Computed values

According to r²SCAN, one fluorine atom introduced into the amorphous Ti47N33O20 structure (mean over cells, at the most stable site) (remark: a most stable site has a host atom moved to another place, and a lower one may have been missed; a learned potential made the glass) has a nearest-neighbour distance of F of 2.02 angstrom and a CN of F of 2.7.